{"formula": "orthorhombic Pd2CoTe2", "sg": "#72", "xc": "isotropic Eliashberg theory in PBEsol", "superconducting T_c within the isotropic approximation to Eliashberg theory [K]": 0.0}